{"formula": "Mg4CdSnS6", "sg": "P2/m", "xc": "GGA-PBEsol", "atomic volume [Å³ per atom]": 19}
{"formula": "Mo3Cd", "sg": "Pm-3n", "xc": "LDA", "atomic volume [Å³ per atom]": 16}
{"formula": "Ti6PdSe2", "sg": "P-62m", "xc": "r²SCAN", "atomic volume [Å³ per atom]": 16}
{"formula": "orthorhombic HfV₂Ta₆C₆", "sg": "No. 71", "case": "under biaxial strain of -3.6% in the (010) plane", "xc": "GGA-PBEsol", "atomic volume [Å³ per atom]": 12}